DFT results

1. V_O in a-In-Si-Zn-O (In:Si:Zn = 3:1:2): HSE06 (relaxed in HSE06) (remark: a learned potential made the glass; not checked against measurements; the RPA puts such levels lower in energy; leaves out sites that trap nothing; some of its traps are shallow in r2SCAN, and may ionise in a larger cell) SD of the (+2/0) CTL over sites 0.51 eV, σ of ε(+2/0) over sites, after any downhill hop at each charge 0.42 eV, standard deviation over sites of the +2/0 transition level, both charges at one site 0.57 eV